Simulation summary

HSE predicts that the (10-10) surface of intermetallic Y3NiIn2Ga3 in #189 (6.1 Å thick film) has a workfunction of 3.5 eV.
GGA-PBEsol predicts that the (11-20) surface of layered LiRhO2 in #166 (4.6 Å thick film) has a workfunction of 4.3 eV.
GGA-PBEsol gives the (111) surface of Ni2As (nickel arsenide) in #225 (15.6 Å thick film) a workfunction of 4.8 eV.
HSE gives a thin (10-10)-oriented layer of intermetallic ZrAuIn (roughly 12 angstroms thick, using the ordered phase's crystallographic axes) a workfunction of 4.1 eV.
GGA-PBEsol gives the (11-20) surface of TaNbW4 in P-3m1 (9.0 Å film) a workfunction of 4.7 eV.
SG4 predicts that a thin (001)-oriented layer of CaInF6 (calcium indium fluoride) (thickness ~13 Å, Br replacing the outermost F atoms) has a workfunction of 7.6 eV.
r²SCAN predicts that the (110) surface of intermetallic TaVW4 in #123 (4.4 Å thick film) has a workfunction of 4.7 eV.
DFT-LDA predicts that a 2D form of AgP2VS6 (remark: not the ground state; doubtful) has a workfunction of 5.6 eV.
optPBE-vdW gives the (110) surface of intermetallic Ti3WIr2 in #123 (8.8 Å thick film) a workfunction of 4.6 eV.
r2SCAN+SOC gives the (101) surface of PtAl4Ge (platinum aluminum germanide) in #123 (6.9 Å thick film) a workfunction of 3.9 eV.
r2SCAN+SOC gives the (100) surface of PtTe5 in P2/m (15.3 Å film) a workfunction of 4.9 eV.
r²SCAN gives the (110) surface of intermetallic MoCu4 in #139 (5.4 Å thick film) a workfunction of 4.5 eV.
HSE gives the (10-10) surface of TiPo in #194 (9.7 Å thick film) a workfunction of 3.8 eV.
SOGGA gives the (110) surface of NpSb2 in Cmce (4.3 Å film) a workfunction of 4.0 eV.
r²SCAN predicts that the (001) surface of CrB-type yttrium monosilicide in #63 (11.4 Å thick film) has a workfunction of 3.1 eV.
GGA-PBEsol predicts that the (101) surface of Zr2N in I41/amd (8.1 Å film) has a workfunction of 3.1 eV.
HSE predicts that the (110) surface of intermetallic CaLaZn in #107 (10.2 Å thick film) has a workfunction of 2.9 eV.
r²SCAN gives the (11-20) surface of Mo3MnGa2C2 (molybdenum manganese gallium carbide) in #156 (4.5 Å thick film) a workfunction of 4.0 eV.
DFT-LDA gives the (100) surface of V3C (vanadium carbide) in #59 (10.4 Å thick film) a workfunction of 4.9 eV.
r2SCAN+SOC predicts that the (010) surface of Pt2B in Fddd (8.6 Å film) has a workfunction of 5.4 eV.
mBEEF predicts that the (010) surface of Zr3S (zirconium sulfide) in #63 (5.0 Å thick film) has a workfunction of 3.8 eV.
HSE gives the (0001) surface of intermetallic Au2Ga2Sn in #194 (6.4 Å thick film) (remark: doubtful) a workfunction of 4.3 eV.
r²SCAN gives a thin (010)-oriented layer of La3Pd3Ge (lanthanum palladium germanide) (thickness ≈ 9 Å, indices referred to the ordered cell, Y substituted for the outermost La) a workfunction of 3.4 eV.
HSE predicts that the (100) surface of BaZnBiSb in I4/mmm (9.1 Å film) has a workfunction of 3.6 eV.